Calculated properties

| Compound | Space group | Case | Functional | Remark | Formation enthalpy [eV] |
|---|---|---|---|---|---|
| In2AlGaN4 | Pm, no. 6 | neutral indium on the gallium site, relative to the pure elements, supercell of 32 atoms | MACE-MPA-0 (machine-learned potential) | - | 1.31 |
| cadmium telluride | P3m1, no. 156 | neutral cadmium on the tellurium site, 36-atom host supercell, Cd-rich regime | PBEsol | - | 2.27 |
| L10 PtPd | P4/mmm | neutral Pd vacancy, under -0.5% of biaxial strain in the (001) plane, 32-atom cell, Pd-rich | PET-MAD-S 1.6 (machine-learned potential) | - | 1.01 |
| zinc-blende InP | F-43m | neutral P vacancy, 32-atom cell, In-rich | rVV10 | doubtful: it includes the strain energy of another functional's geometry | 1.71 |
| NbTi3O8 | Cmmm | neutral O vacancy (site 3 of 3), 24-atom cell, from the pure elements | BLYP | doubtful: it includes the strain energy of another functional's geometry | 5.18 |
| HfTi2NbSi8 | Pm, no. 6 | neutral vacant silicon site (site 1 of 8), relative to the pure elements, supercell of 24 atoms | PBEsol | - | 0.78 |
| MoWO6 | P4mm | neutral Mo-on-W antisite, 32-atom cell, from the pure elements | WC | doubtful: it includes the strain energy of another functional's geometry | 0.81 |
| YScInN3 | P3m1 | neutral Sc-on-In antisite, 24-atom cell, from the pure elements | PBE | - | -4.19 |
| YSi2TaO8 | I-4m2, no. 119 | neutral vacant silicon site (site 1 of 2), relative to the pure elements, supercell of 36 atoms | LDA | doubtful: it includes the strain energy of another functional's geometry | 11.33 |
| willemite-II silicon nitride | - | neutral vacant silicon site, 28-atom host supercell, Si-rich regime | PET-OMat-S (machine-learned potential) | - | 10.09 |
| In3AsSb2 | Cm, no. 8 | neutral vacant antimony site, (001) biaxial strain ε = +2.25%, 30-atom cell, relative to the pure elements | LDA | doubtful: it includes the strain energy of another functional's geometry | 2.62 |
| Sn3SiC4 | P-43m | neutral Si vacancy, 32-atom cell, from the pure elements | LDA | doubtful: it includes the strain energy of another functional's geometry | 8.44 |